First-principles data

When NaCuF3 (space group Pnma) is calculated with HSE12s, the hole eff. mass (directional harmonic avg.) is 3.847 mₑ and the largest atomic spin magnetic moment is 0.879 Bohr magnetons.

We ran EV93 on Al2AgNaSe4 (space group I-4, tetragonal) and found that its hole eff. mass (directional harmonic avg.) is 1.734 mₑ.

We ran r2SCAN on Mg2Ta4Se3S5 (space group Pm) and found that its hole eff. mass (directional harmonic avg.) is 0.557 mₑ, its shear modulus (VRH average) is 57.76 GPa, its VRH-averaged elastic modulus E is 143.1 GPa, its ΔH_mix relative to MgTa2S4 (Pnnm) and MgTa2Se4 (Pnnm) is 8.755 meV per atom, its Poisson's ratio (Hill) is 0.239 and its longitudinal acoustic velocity (polycrystalline average) is 4.798 km s⁻¹.

When GaInSe2 (space group P-1, triclinic) is calculated with HSE12s, the hole eff. mass (directional harmonic avg.) is 0.274 mₑ.

We ran r2SCAN on Au2TlRbI4 (space group I222, orthorhombic) (remark: doubtful: two programs disagree under PBEsol) and found that its hole eff. mass (directional harmonic avg.) is 1.778 mₑ.

When GaYN2 (space group P3121, trigonal) is calculated with SOGGA, the hole eff. mass (directional harmonic avg.) is 2.406 mₑ.

We ran PBEsol on Hf2Cu4Se5S (space group Pm, monoclinic) (remark: doubtful: the gap is so narrow that the bands may be inverted) and found that its hole eff. mass (directional harmonic avg.) is 0.335 mₑ.

We ran LAK on Mg2MnI6 (space group P-31m) (remark: doubtful) and found that its hole eff. mass (directional harmonic avg.) is 1.121 mₑ.

We ran rVV10 on an ultrathin sheet of ZrSSe (space group P2/m, monoclinic) (3-layer) and found that its hole eff. mass (directional harmonic avg.) is 0.199 mₑ.

We ran GFN1-xTB (tight binding) on SnGeSi4N8 (space group Pm, monoclinic) and found that its hole eff. mass (directional harmonic avg.) is 2.099 mₑ, its shear modulus (VRH average) is 70.40 GPa, its VRH-averaged elastic modulus E is 180.9 GPa, its frequency of the highest optical mode at Γ in the computed cell is 909.8 1/cm, its ΔH_mix relative to SnSi2N4 (Pm) and GeSi2N4 (Pm) is -27.49 meV per atom and its Poisson's ratio (Hill) is 0.285.

We ran SOGGA on Rh3LiNa2S6 (space group R-3, rhombohedral) and found that its hole eff. mass (directional harmonic avg.) is 1.272 mₑ, its shear modulus (VRH average) is 37.79 GPa, its VRH-averaged elastic modulus E is 97.19 GPa, its frequency of the highest optical mode at Γ in the computed cell is 357.4 1/cm, its ΔH_mix relative to LiRhS2 (P-3m1) and NaRhS2 (P-3m1) is 14.87 meV per atom and its Poisson's ratio (Hill) is 0.286.

We ran PBEsol on BeCd2Mg3S3Te3 (space group Cm, monoclinic) and found that its hole eff. mass (directional harmonic avg.) is 0.653 mₑ, its median optical transition energy E_med is 5.136 eV and its ΔH_mix relative to Cd5BeS3Te3 (Cm) and Mg5BeS3Te3 (Cm) is 28.93 meV per atom.

We ran LDA on Cd3Mg2SeTe4 (space group R3m, rhombohedral) and found that its hole eff. mass (directional harmonic avg.) is 0.229 mₑ.

We ran AM05 on Na4AlGaF10 (space group C2/m) (remark: doubtful) and found that its hole eff. mass (directional harmonic avg.) is 4.073 mₑ.

When Pd2K4TeSe3 (space group Cm, monoclinic) is calculated with r2SCAN (remark: doubtful), the hole eff. mass (directional harmonic avg.) is 1.561 mₑ.

When SnTi3Ba4S12 (space group I4mm, tetragonal) is calculated with r2SCAN (remark: doubtful: the gap is so narrow that the bands may be inverted), the hole eff. mass (directional harmonic avg.) is 0.586 mₑ.

When Al4P3As (space group P3m1) is calculated with LDA, the hole eff. mass (directional harmonic avg.) is 0.359 mₑ.

We ran HLE17 on Be8Rb2As5P (space group P2/m, monoclinic) and found that its hole eff. mass (directional harmonic avg.) is 0.378 mₑ.

We ran PBEsol on CdZn3Si4As8 (space group C2, monoclinic) and found that its hole eff. mass (directional harmonic avg.) is 0.148 mₑ and its ΔH_mix relative to ZnSiAs2 (I-42d) and CdSiAs2 (I-42d) is 7.971 meV per atom.

We ran PBEsol on Lu2ZrO5 (space group Cmcm) and found that its hole eff. mass (directional harmonic avg.) is 1.593 mₑ, its shear modulus (VRH average) is 55.24 GPa, its VRH-averaged elastic modulus E is 148.3 GPa, its Poisson's ratio (Hill) is 0.342 and its longitudinal acoustic velocity (polycrystalline average) is 5.604 km s⁻¹.

We ran TASK on Al4S4TeSe (space group Cm, monoclinic) and found that its hole eff. mass (directional harmonic avg.) is 0.410 mₑ.

When ZnCN2 (space group I-42d, tetragonal) is calculated with mBJ (remark: doubtful), the hole eff. mass (directional harmonic avg.) is 1.931 mₑ.

We ran PBEsol on Na3Ba3SbBi2 (space group P-62m) and found that its hole eff. mass (directional harmonic avg.) is 0.163 mₑ, its shear modulus (VRH average) is 18.36 GPa, its VRH-averaged elastic modulus E is 44.86 GPa, its elastic modulus C11 is 44.88 GPa, its elastic modulus C12 is 13.89 GPa and its elastic modulus C13 is 17.75 GPa.

We ran HLE16 on ZrSeHI (space group R3m, rhombohedral) and found that its hole eff. mass (directional harmonic avg.) is 1.550 mₑ.